Calculated properties

formula & system & method & remark & average scandium Born charge along a [e] & mean scandium dynamical effective charge along the b axis [e] & mean Born effective charge Z*$_{cc}$ of Sc [e] & average oxygen Born charge along a [e] & mean oxygen dynamical effective charge along the b axis [e] & mean Born effective charge Z*$_{cc}$ of O [e] \\
\hline
perovskite-type SrZrO$_3$ in which scandium replaces 1 of the zirconium atoms and fluorine replaces 1 of the oxygen atoms in 8 formula units & most favorable arrangement found, cell and ions relaxed, space group P1, referred to pseudo-cubic axes a ≤ b ≤ c & PBEsol on r2SCAN+rVV10 geometries & not checked against measurements & 4.69 & 4.76 & 3.66 & -2.80 & -2.80 & -2.66 \\